Calculated properties

## scission of the Zn-O linkage in Zn(OH)(H₂O)₂-OSn(OH)₃, a cluster model for an oxide containing In, Ga, Zn or Sn such as IGZO or ITO, by H2C2O4 in water, 3 additional explicit waters, etchant concentration 1 mol/L, via initial coordination of the entering group to the metal
ωB97M-V/SMD//B3LYP-D4 results
remark: this method missed its lab check; the metal has fewer neighbors than in many solids, so may react far more easily than its film; the metal may hold too few waters; ωB97M-V's barriers on metals are below measured ones; forms with a further bridge, which can be much lower, were left out
gas-phase electronic part of the Gibbs energy barrier at 25 °C: -39.3 kJ/mol
continuum solvation part of the Gibbs energy barrier at 25 °C: 53.3 kJ/mol
zero-point part of the Gibbs energy barrier at 25 °C: -4.0 kJ/mol
thermal enthalpy part of the Gibbs energy barrier at 25 °C: 0.2 kJ/mol
entropic (-TΔS) part of the Gibbs energy barrier at 25 °C: -0.4 kJ/mol